{"compound": "monoclinic Ni5O12Te2", "space_group": "#5", "method": "r2SCAN+U", "nearest neighbours (Ni–O) [Å]": 1.86, "nearest neighbours (Te–O) [Å]": 1.91}
{"compound": "CuAl2-type BCr2", "method": "r2SCAN", "nearest neighbours (B–B) [Å]": 2.12, "nearest neighbours (Cr–B) [Å]": 2.18}
{"compound": "triclinic AsCoF6Rb", "space_group": "#1", "method": "r2SCAN+U", "nearest neighbours (As–F) [Å]": 1.76, "nearest neighbours (Co–F) [Å]": 1.88, "nearest neighbours (Rb–F) [Å]": 2.73}
{"compound": "Mn2Te3", "space_group": "P21/m", "method": "r2SCAN", "nearest neighbours (Mn–Te) [Å]": 2.72}
{"compound": "rhombohedral AcF12K2Zn3", "space_group": "#166", "method": "r2SCAN", "nearest neighbours (Zn–F) [Å]": 1.93, "nearest neighbours (Ac–F) [Å]": 2.57, "nearest neighbours (K–F) [Å]": 2.57}
{"compound": "rhombohedral CaGeSi", "space_group": "#166", "method": "r2SCAN", "nearest neighbours (Si–Si) [Å]": 2.41, "nearest neighbours (Ge–Ge) [Å]": 2.52, "nearest neighbours (Ca–Si) [Å]": 3.02}
{"compound": "monoclinic LaNpRb2S4", "space_group": "#10", "method": "r2SCAN+rVV10", "nearest neighbours (Np–S) [Å]": 2.85, "nearest neighbours (La–S) [Å]": 2.90, "nearest neighbours (Rb–S) [Å]": 3.32}
{"compound": "PbAmF7", "space_group": "P21", "method": "r2SCAN", "nearest neighbours (Pb–F) [Å]": 2.07, "nearest neighbours (Am–F) [Å]": 2.26}
{"compound": "Y2NbMnSi2", "space_group": "P-4m2", "method": "r2SCAN", "nearest neighbours (Mn–Si) [Å]": 2.65, "nearest neighbours (Nb–Si) [Å]": 2.65, "nearest neighbours (Y–Si) [Å]": 2.96}
{"compound": "monoclinic CdF5Rh", "space_group": "#15", "method": "r2SCAN", "nearest neighbours (Rh–F) [Å]": 1.96, "nearest neighbours (Cd–F) [Å]": 2.15}
{"compound": "monoclinic AgBr6InRb", "space_group": "#5", "method": "r2SCAN+rVV10", "nearest neighbours (Ag–Br) [Å]": 2.60, "nearest neighbours (In–Br) [Å]": 2.60, "nearest neighbours (Rb–Br) [Å]": 3.34}
{"compound": "Cs3LaSb2O6", "space_group": "P-3m1", "method": "r2SCAN", "nearest neighbours (Sb–O) [Å]": 1.94, "nearest neighbours (La–O) [Å]": 2.43, "nearest neighbours (Cs–O) [Å]": 3.21}